DFT results

r²SCAN+rVV10 gives the etch step (*O)3Si(OH) + HF(g) + NH3(g) → (*O)2SiF(OH) + *OH + NH3(g) (HF breaking the Si-O back bond, with NH3 as the proton's relay) on hydroxylated α-quartz SiO2(10-10) with 7.6 vicinal silanols nm⁻² (supercell cross-section 1.31 nm²) (remark: not checked against measurements; a proton is already shared or passed in the adsorbed state) a co-adsorption energy of both molecules before reaction (negative if bound) of -1.83 eV.